| formula | space group | method | result |
|---|---|---|---|
| Na2Mn2VSe4 | #12 | HSE | calculated band gap 2.60 eV |
| Pt2NbGe | #51 | r²SCAN | volume 16.6 Å³/atom |
| Sr2NiCu3Ge4 | #115 | r²SCAN | mean Bader basin volume (Sr) 17.7 Å³; mean Bader basin volume (Ni) 15.6 Å³; mean Bader basin volume (Cu) 15.9 Å³; mean Bader basin volume (Ge) 20.8 Å³ |
| Mg2CoB6 | #55 | r²SCAN | elastic constant (C11) 498 GPa; elastic constant (C12) 78.3 GPa; elastic constant (C13) 68.8 GPa; elastic constant (C22) 480 GPa; elastic constant (C23) 72.6 GPa; elastic constant (C33) 318 GPa |
| AsHS2 | Pna21 | r²SCAN+rVV10 | electron density of states mass 3.3 m_e; effective density of conduction states at 300 K 1.5e+20 per cm³; distance to the next conduction band 0.00 eV; hole mass 2.4 m_e; hole density of states mass 6.0 m_e; effective density of valence states at 300 K 3.7e+20 per cm³ |
| Fr2Cd2O3 | #12 | r²SCAN | field gradient Vzz (Fr) -20.4 ×10²¹ V/m²; field gradient's asymmetry (Fr) 0.99; field gradient Vzz (Cd) 11.5 ×10²¹ V/m²; field gradient's asymmetry (Cd) 0.06 |
| FeCrTe4 | #10 | r²SCAN+rVV10 | field gradient Vzz (Fe) 12.4 ×10²¹ V/m²; field gradient's asymmetry (Fe) 0.08; field gradient Vzz (Cr) 0.64 ×10²¹ V/m²; field gradient's asymmetry (Cr) 0.80; quadrupole coupling size (Cr) 2.32 MHz; highest NQR line (Cr) 1.28 MHz |
| La2MgS4 | #62 | HSE | calculated least direct gap 3.71 eV; calculated band gap with spin-orbit coupling 3.70 eV |